Within PBEsol, rock salt GaN with Zn on 4.17% of the cation sites and Ti on 4.17% of the cation sites (stress-free, one quasi-random Ga44Zn2Ti2N48 cell) (remark: not checked against measurements) is found to have a unit-cell parameter a of 4.227 Å.
rutile-type TiO2 ((111) film strained 25% of the way to the lattice of SnO2, space group C2, the ideal rutile cell's axes a ≤ b) was studied in PBEsol (remark: not checked against measurements; its symmetry isn't settled), where its cell parameter a equals 4.632 Å, its unit cell parameter b equals 4.632 Å, its c equals 2.942 Å, its V/Z equals 31.55 Å3 and its largest deviation of α, β or γ from 90° equals 0.9 °.
polar Pca2₁ ZrO2 with cation-site fractions of 3.12% Sc and 3.12% V (zero pressure, one Zr30ScVO64 SQS) was studied in r2SCAN+rVV10 (remark: not checked against measurements), where its unit-cell parameter a equals 5.282 Å, its b-axis lattice parameter equals 5.051 Å and its lattice parameter c equals 5.078 Å.
Within r2SCAN, rocksalt-structured Al0.67Sc0.33N with substitutional B at a cation fraction of 8.33% (zero pressure, one Al28Sc16B4N48 SQS) (remark: not checked against measurements) is found to have a unit-cell parameter a of 4.238 Å.
Within r2SCAN+rVV10, layered hexagonal AlN co-doped with 16.7 cat% Ca and 16.7 cat% Si, held flat (zero pressure, one Al32Ca8Si8N48 SQS) (remark: not checked against measurements) is found to have a unit-cell parameter a of 3.367 Å and a lattice parameter c of 4.288 Å.
Within PBEsol, polar orthorhombic (Pca21) HfO2 ((101) film at -3% biaxial strain) (remark: not checked against measurements) is found to have a unit-cell parameter a of 5.230 Å, a b-axis lattice parameter of 4.867 Å and a lattice parameter c of 5.035 Å.
the (010) 180° domain wall in orthorhombic Pca21 Hf0.857La0.071Ta0.071O2 (tetragonal mode changing sign across the wall, no offset between polar layers, locally Pbca, one random occupation of a 168-site cell) was studied in r2SCAN+rVV10, where its cell length a (monodomain) equals 5.257 Å, its lattice constant b (of a single domain) equals 5.063 Å and its cell length c (monodomain) equals 5.082 Å.
Within r2SCAN+rVV10, Pca2₁ HfO2 with 18.8% Ti on the cation sites (zero pressure, one Hf26Ti6O64 SQS) (remark: not checked against measurements) is found to have a unit-cell parameter a of 5.208 Å, a b-axis lattice parameter of 4.959 Å and a lattice parameter c of 5.003 Å.
Within PBEsol, wurtzite BeO with 41.7% Mg on the cation sublattice (zero pressure, one Be28Mg20O48 SQS) (remark: not checked against measurements) is found to have a unit-cell parameter a of 2.975 Å and a lattice parameter c of 4.595 Å.
Within LDA, GaN (wurtzite), Mg content 8.33% and Ti content 8.33% of cation sites ((0001)-oriented film at -2% biaxial strain, single Ga40Mg4Ti4N48 special quasirandom structure) (remark: not checked against measurements) is found to have a unit-cell parameter a of 3.115 Å and a lattice parameter c of 5.201 Å.
layered hexagonal (held flat) AlN with O on 12.5% of the anion sites and compensating vacancies on 4.17% of the cation sites (stress-free, Al46N42O6 cell) was studied in LDA (remark: not checked against measurements), where its unit-cell parameter a equals 3.276 Å and its lattice parameter c equals 4.080 Å.
Within r2SCAN+rVV10, a perovskite cell of 8 BaTiO3 units with 7 of its barium atoms replaced by calcium (one special quasirandom structure relaxed to zero stress, space group Pm, pseudocubic a ≤ b ≤ c) (remark: not checked against measurements) is found to have a cell parameter a of 3.825 Å, a unit cell parameter b of 3.857 Å, a c of 3.872 Å, a V/Z of 57.12 Å3, an average cation–anion–cation bond angle between linked octahedra of 157.1 ° and a largest deviation of α, β or γ from 90° of 0.2 °.
Within r2SCAN, SrMg [Pm-3m] is found to have an a-axis lattice constant of 4.197 Å.
h-BN-like Al0.75Sc0.25N with 2.08% In substitution on the cation sublattice, layers constrained to be planar (zero pressure, one Al35Sc12InN48 SQS) was studied in PBEsol (remark: not checked against measurements), where its unit-cell parameter a equals 3.410 Å and its lattice parameter c equals 4.259 Å.
polar orthorhombic Hf0.75Zr0.25O2 (S.G. 29, Pca21), 1.56% O site vacancies, uncompensated (zero pressure, one Hf24Zr8O63 SQS) was studied in HSE06 (remark: not checked against measurements), where its unit-cell parameter a equals 5.250 Å, its b-axis lattice parameter equals 5.040 Å and its lattice parameter c equals 5.060 Å.
polar orthorhombic (Pca21) ZrO2 with Al on 6.25% of the cation sites and F on 3.12% of the anion sites (stress-free, one quasi-random Zr30Al2O62F2 cell) was studied in HSE06 (remark: not checked against measurements), where its unit-cell parameter a equals 5.283 Å, its b-axis lattice parameter equals 5.037 Å and its lattice parameter c equals 5.071 Å.
Hf0.5Zr0.5O2 (polar orthorhombic, No. 29) doped with Sc on 6.25% of cation sites and F on 3.12% of anion sites (zero pressure, one Hf15Zr15Sc2O62F2 SQS) was studied in HSE06 (remark: not checked against measurements), where its unit-cell parameter a equals 5.254 Å, its b-axis lattice parameter equals 5.044 Å and its lattice parameter c equals 5.078 Å.
Within r2SCAN+rVV10, zb-GaN:Mg,Si with Mg on 16.7% and Si on 16.7% of cation sites (zero pressure, one Ga32Mg8Si8N48 SQS) (remark: not checked against measurements) is found to have a unit-cell parameter a of 4.461 Å.
Within PBEsol, Al-substituted anatase TiO2 with 2 Al on the Ti sublattice and 1 vacancy on the O sublattice per 12 f.u. (one SQS realization, zero-stress geometry, s.g. P1, axes in the parent anatase setting with a ≤ b) (remark: not checked against measurements) is found to have a cell parameter a of 3.708 Å, a unit cell parameter b of 3.829 Å, a c of 9.609 Å, a V/Z of 34.11 Å3 and a largest deviation of α, β or γ from 90° of 0.6 °.
Within PBEsol, MgO:Be (rock salt, 2 Be_Mg in 16 f.u.) (one quasi-random cell, (111) film clamped to the lattice of TiN, space group P1, pseudocubic axes a ≤ b ≤ c) (remark: not checked against measurements) is found to have a cell parameter a of 4.192 Å, a unit cell parameter b of 4.192 Å, a c of 4.209 Å, a V/Z of 18.49 Å3 and a largest deviation of α, β or γ from 90° of 0.8 °.
wurtzite Al0.75Sc0.25N with Y on 8.33% of the cation sites ((0001) film at +2% biaxial strain, one quasi-random Al32Sc12Y4N48 cell) was studied in LDA (remark: not checked against measurements), where its unit-cell parameter a equals 3.331 Å and its lattice parameter c equals 4.824 Å.
Within r2SCAN, Pca2₁ HfO2 with 6.25% Ce on the cation sites ((111)-oriented film at +1% biaxial strain, single Hf30Ce2O64 special quasirandom structure) (remark: not checked against measurements) is found to have a unit-cell parameter a of 5.290 Å, a b-axis lattice parameter of 5.082 Å and a lattice parameter c of 5.108 Å.
rocksalt-structured Al0.83Sc0.17N with substitutional La at a cation fraction of 4.17% (zero pressure, one Al38Sc8La2N48 SQS) was studied in r2SCAN (remark: not checked against measurements), where its unit-cell parameter a equals 4.218 Å.
Within LDA, Pca2₁ ZrO2 with 6.25% Ti on the cation sites ((111)-oriented film at -1% biaxial strain, single Zr30Ti2O64 special quasirandom structure) (remark: not checked against measurements) is found to have a unit-cell parameter a of 5.179 Å, a b-axis lattice parameter of 4.974 Å and a lattice parameter c of 4.994 Å.